lead zirconate titanate 50/50 (space group R3m, rhombohedral), point defect W_Pb, 3a site, CN = 9 (O), d_avg = 2.77 Å by HSE06 (remark: a charge may not be stable; a further charge may be stable) => lowest stable charge -4 e
InAl3As4 (space group P-43m), F on As's site, an ordered alloy by r²SCAN with HSE06 band edges (remark: a charge may not be stable) => lowest stable charge -2 e
Ga3AlP4 (space group P-43m), Ag on Al's site, an ordered alloy by HSE06 => lowest stable charge -2 e
tetragonal perovskite barium metatitanate, point defect Mn_Ti by DD-RSH-CAM (remark: the perfect host is probably unstable at 0 K; a further charge may be stable; this method missed its lab check) => lowest stable charge -3 e